First-principles data

According to DFT-PBE, SrCuMn2O6 (C2/m) has a maximum local moment m_max of 2.37 Bohr magnetons, a magnetic polarization J of 0.00 T and an energy by which FM order is favored over the best competing order of -21 meV per magnetic atom.
At the r²SCAN+U level, ZnNiTcO4 (Imm2) shows a maximum local moment m_max of 1.66 Bohr magnetons, a magnetic polarization J of 0.00 T and an energy by which FM order is favored over the best competing order of -79 meV per magnetic atom.
At the r²SCAN+rVV10 level, Ca2NiO2Br2 (I4/mmm) shows a maximum local moment m_max of 1.50 Bohr magnetons and a magnetic polarization J of 0.00 T.
At the DFT-PBE level, CrSO3 (Pnma) shows a maximum local moment m_max of 2.97 Bohr magnetons, a magnetic polarization J of 0.00 T and an energy by which FM order is favored over the best competing order of -33 meV per magnetic atom.